| Formula | Case | Method | Remark | Binding energy Eb of the carbon 1s level with respect to the vacuum level of the surface without adsorbates (calibrated to one measured line) [eV] |
|---|---|---|---|---|
| CH3-functionalized a-SiO2 with 4.1 Si-CH3 sites per nm² | C atom (bonded to 3 H and C; C-C 1.51 Å) of intact adsorbed AlMe2(OiPr), areal coverage of 0.69 per square nanometer | HSE06 ΔSCF on r2SCAN+rVV10 geometries | its lab check passed, but had no case like this; one small patch, and a learned potential made the glass | 290.19 |